When NbHf3C2N2 [P-6m2] is calculated with DFT-HSE06, the density of states within about 0.2 eV of the Fermi energy is 0.190 states/eV per atom, the isotropic shear modulus μ (Hill approximation) is 165.2 GPa, the aggregate Young's modulus Y (VRH) is 411.1 GPa, the elastic constant C11 is 528.9 GPa, the elastic constant C12 is 167.8 GPa and the elastic constant C13 is 99.28 GPa. We ran r2SCAN+SOC on BaRh2GeAs [I4mm] (+3% biaxial strain in the (001) plane, other dimensions held) and found that its density of states within about 0.2 eV of the Fermi energy is 0.548 states/eV per atom, its total energy per atom referenced to zero strain is 24.26 meV per atom and its average in-plane stress (tensile positive) is 5.322 GPa.